Computed values

1. gaseous GeF3Cl⁻, doublet, anion of: chlorotrifluorogermane: ωB97X-D3(BJ) shortest center-to-ligand Ge-F distance 1.767 Å, maximum centre-to-ligand Ge–F distance 1.820 Å, r(Ge-Cl) 2.403 Å, smallest Cl–Ge–F valence angle 97 °, largest ∠Cl–Ge–F 159 °, narrowest F–Ge–F angle 96 °